Computed values

gaseous CoCp(CO)(thf), name: carbonyl(cyclopentadienyl)(tetrahydrofuran)cobalt
functional: PBE0-D3(BJ)//ωB97X-D3(BJ)
remark: the singlet is spin-contaminated, so the true gap may differ much; a ground state's spin is unsure
E(singlet) − E(triplet): 0.34 eV

gaseous Co(NH2)(cod), name: amido(1,5-cyclooctadiene)cobalt
functional: ωB97M-V//ωB97X-D3(BJ)
remark: the singlet is spin-contaminated, so the true gap may differ much
E(singlet) − E(triplet): 0.46 eV